DFT results

polar orthorhombic (Pca21) ZrO2 with Ce on 6.25% of the cation sites, clamped to the polar phase's (001) plane at -1% biaxial strain, in its own lowest orientation, one quasi-random Zr30Ce2O64 cell
functional: r²SCAN+rVV10
remark: not checked against measurements
calculated band gap (counting any defect levels): 2.42 eV

wurtzite ZnO co-doped with Na (4.17% of cation sites) and Ga (4.17% of cation sites), unstressed single-domain crystal, disorder represented by a single Zn44Na2Ga2O48 quasirandom cell
functional: GGA-PBEsol
remark: not checked against measurements
piezoelectric constant e33: 1.22 C/m²
piezoelectric constant e31: -0.61 C/m²
piezoelectric constant e15: -0.48 C/m²
piezoelectric constant e31,f of a clamped film: -1.23 C/m²

bare α-Al2O3(0001), Cl atom (in Cl3Ge; bonded to Ge, and to Al of the surface) of reacted GeCl4 (split into Cl3Ge (on Al and O) and Cl (on Al)), coverage 0.73 per nm²
functional: r²SCAN ΔSCF on r²SCAN+rVV10 geometries
remark: its lab check passed, but had no case like this; other products may be lower
core-level Cl 2p3/2 binding energy (from the vacuum level of the adsorbate-free surface, calibrated to one measured line): 205.74 eV

Cl-for-Si substitution at the (211) twin boundary in C11b WSi2, substitutional at the most compressed Si site, one solute per 0.85 nm²
functional: r²SCAN
remark: not checked against measurements
segregation energy from a substitutional site in bulk WSi2 (negative if bound): -0.78 eV